DFT results

Task: estimate the r2SCAN meta-GGA result for Cu$_{3}$TaTe$_{3}$Se (R3m, #160) (remark: doubtful: it includes the strain energy of another functional's geometry).
Answer: energy of mixing from Cu3TaTe4 and Cu3TaSe4 in the P-43m structure 1.483 meV/atom

Task: estimate the LDA (VWN) result for Cu$_{3}$TaTe$_{2}$Se$_{2}$ (Cmm2, #35) (remark: doubtful: it includes the strain energy of another functional's geometry).
Answer: energy of mixing from Cu3TaTe4 and Cu3TaSe4 in the P-43m structure 1.427 meV/atom